A sheet of InSe (R3m) (1 layer) was studied in DFT-LDA, where its energy of cleavage equals 0.17 J/m2. A sheet of Mo2S4Se2V (#8) (1-layer) was studied in PBE+D3(BJ), where its energy of cleavage equals 0.61 J/m2. Within PET-OMAD-S+D3(BJ) (machine-learned potential), a sheet of AsBrZr (#156) (layer count 2) is found to have an energy of cleavage of 0.66 J/m2. Within rev-vdW-DF2, a sheet of O2Sn (#186) (layer count 2) is found to have an energy of cleavage of 0.33 J/m2. Within PBE+D3(BJ), a sheet of In2GaSe3 (Cm) (1 layer) is found to have an energy of cleavage of 0.30 J/m2. Within vdW-DF-C09, a sheet of SSeSn (#8) (layer count 2) is found to have an energy of cleavage of 0.41 J/m2. Within PBE+D3(BJ), a sheet of Se4TiZr (#10) (layer count 2) is found to have an energy of cleavage of 0.53 J/m2. Within PBEsol+D3, a sheet of GeSiP2 (Cm) (3 layers) (remark: doubtful: it includes the strain energy of another functional's geometry) is found to have an energy of cleavage of 0.60 J/m2. Within PET-MAD-S 1.6+D3(BJ) (machine-learned potential), a sheet of CdTiCl6 (C2) (1 layer) is found to have an energy of cleavage of 0.20 J/m2. Within PBE+D3(BJ), a sheet of AsGe2P (#8) (1-layer) is found to have an energy of cleavage of 0.49 J/m2. A sheet of 2H graphite (C) (layer count 4) was studied in r2SCAN+rVV10, where its energy of cleavage equals 0.42 J/m2. Within PBE+D3(BJ), a sheet of NbS4W (#8) (layer count 2) is found to have an energy of cleavage of 0.62 J/m2. A sheet of Sb4Se3Te3 (#31) (1-layer) was studied in PBE+D3(BJ), where its energy of cleavage equals 0.60 J/m2. Within DFT-LDA, a sheet of ClZr (#166) (1-layer) is found to have an energy of cleavage of 0.20 J/m2. A sheet of MoS6Sn2 (#12) (layer count 2) was studied in vdW-DF, where its energy of cleavage equals 0.20 J/m2. A sheet of 1T-HfSe2 (P-3m1) (1 layer) was studied in PBE+D3(BJ), where its energy of cleavage equals 0.43 J/m2. Within DFT-LDA, a sheet of S4Se2Sn2Ti (#8) (1-layer) is found to have an energy of cleavage of 0.23 J/m2. A sheet of BP (P63/mmc) (1 layer) was studied in rev-vdW-DF2, where its energy of cleavage equals 0.35 J/m2. A sheet of HfSSe (#156) (layer count 2) was studied in PET-OMAD-S+D3(BJ) (machine-learned potential), where its energy of cleavage equals 0.71 J/m2. A sheet of Al2TeSe (R3m) (1 layer) was studied in PET-MAD-S 1.6+D3(BJ) (machine-learned potential), where its energy of cleavage equals 0.25 J/m2. Within DFT-LDA, a sheet of GeSb2Se4 (R3m) (1 layer) is found to have an energy of cleavage of 0.35 J/m2. A sheet of PtS2 (#164) (layer count 2) was studied in MACE-MPA-0+D3(BJ) (machine-learned potential), where its energy of cleavage equals 0.62 J/m2. A sheet of Bi2Sb2Se3Te3 (#12) (1-layer) was studied in MACE-MPA-0+D3(BJ) (machine-learned potential), where its energy of cleavage equals 0.43 J/m2. A sheet of r-BN (R3m) (2 layers) was studied in DFT-LDA, where its energy of cleavage equals 0.16 J/m2.